{"formula": "P63mc Ru7B3(11-20) on P42/mnm ZnF2(100)", "xc": "r2SCAN+rVV10 with HSE06 band edges", "remark": "this method failed a lab check: a barrier's change between two metals on one substrate", "n-SBH [eV]": 1.91, "p-SBH [eV]": 4.24}
{"formula": "Im-3m Mo(100) on P42/mnm MgF2(110), fit 3", "xc": "r2SCAN+rVV10 with HSE06 band edges", "remark": "this method failed a lab check: a barrier's change between two metals on one substrate", "n-SBH [eV]": 2.34, "p-SBH [eV]": 7.29}
{"formula": "tetragonal HfSiS(001) deposited on cubic LiCl(100), coincidence cell 2", "xc": "r2SCAN+rVV10 with HSE06 band edges", "remark": "this method failed a lab check: a barrier's change between two metals on one substrate", "n-SBH [eV]": 4.74, "p-SBH [eV]": 3.15}
{"formula": "P4/mmm TiAl(101) on Pmc21 AlGaN2(100) [wurtzite (11-20)]", "xc": "r2SCAN+rVV10 with HSE06 band edges", "remark": "this method failed a lab check: a barrier's change between two metals on one substrate", "n-SBH [eV]": 1.75, "p-SBH [eV]": 2.63}
{"formula": "Ir(111)/wurtzite-type ZnO(10−10) interface", "xc": "r2SCAN+rVV10 with HSE06 band edges", "n-SBH [eV]": 0.559, "experimental value": "Ir on ZnO: Schottky barrier for electrons = 0.69 eV ((000-1) face, O-polar, ideality factor 1.58, I-V)"}
{"formula": "Fm-3m TiN(100) on F-43m GaP(110)", "xc": "r2SCAN+rVV10 with HSE06 band edges", "remark": "this method failed a lab check: a barrier's change between two metals on one substrate", "n-SBH [eV]": 1.04, "p-SBH [eV]": 1.17}
{"formula": "cubic Fe(100) deposited on α-NdB3O6(10-1)", "xc": "r2SCAN+rVV10 with HSE06 band edges", "remark": "this method failed a lab check: a barrier's change between two metals on one substrate; 4f levels left out", "n-SBH [eV]": 2.91, "p-SBH [eV]": 4.53}
{"formula": "orthorhombic Ni2Si(100) deposited on β-Li3Sb(100)", "xc": "r2SCAN+rVV10 with HSE06 band edges", "remark": "this method failed a lab check: a barrier's change between two metals on one substrate", "n-SBH [eV]": 1.00, "p-SBH [eV]": 0.0259}
{"formula": "cubic YB6(110) deposited on cubic BAs(110)", "xc": "r2SCAN+rVV10 with HSE06 band edges", "remark": "this method failed a lab check: a barrier's change between two metals on one substrate", "n-SBH [eV]": 1.23, "p-SBH [eV]": 0.520}
{"formula": "bct In(110) deposited on hexagonal PbI2(0001) [4H polytype]", "xc": "r2SCAN+rVV10 with HSE06 band edges", "remark": "this method failed a lab check: a barrier's change between two metals on one substrate", "n-SBH [eV]": -0.251, "p-SBH [eV]": 2.45}
{"formula": "orthorhombic AuSn4(010) deposited on trigonal La2O3(0001), coincidence cell 2", "xc": "r2SCAN+rVV10 with HSE06 band edges", "remark": "this method failed a lab check: a barrier's change between two metals on one substrate", "n-SBH [eV]": 2.17, "p-SBH [eV]": 3.10}
{"formula": "TiN deposited on CdTe(110)", "xc": "r2SCAN with HSE06 band edges", "remark": "this method failed a lab check: a barrier's change between two contacts on one III–V crystal; this method failed a lab check: a barrier's change between two nitrides or other such compounds on Si or Ge", "n-SBH [eV]": 0.333, "p-SBH [eV]": 0.910}